Simulation summary

When an O atom (bonded to 3 Ga; 3.45 Å from the defect) at an O vacancy holding one H (charge +1; as H on metal; the missing O was bonded to 3 Ga; nearest metals Ga at 1.9 Å, Ga at 2.0 Å, Ga at 2.3 Å, Ga at 3.4 Å and Ga at 3.4 Å) in amorphous gallium zinc oxide with an atomic Ga:Zn ratio of 5:1 is calculated with DFT-r2SCAN (remark: such values missed their lab check; a learned potential made the glass), the quadrupole coupling C_Q of ¹⁷O is 5.27 MHz and the field-gradient asymmetry η is 0.18.

When an O atom (bonded to 3 In and 1 Zn; to 2 In and 1 Zn without the defect; 3.04 Å from the defect) at interstitial H (charge -1; as a hydroxyl; nearest metals Ga at 2.3 Å, In at 2.8 Å, In at 2.8 Å, In at 2.9 Å and Ga at 2.9 Å) in a-InGaZnO (In:Ga:Zn = 2:3:1) is calculated with DFT-r2SCAN (remark: such values missed their lab check; a learned potential made the glass; metals trap two of the electrons, and in HSE06 such forms are almost never as stable as charge +1; includes a lasting rearrangement of the glass), the quadrupole coupling C_Q of ¹⁷O is 2.09 MHz and the field-gradient asymmetry η is 0.12.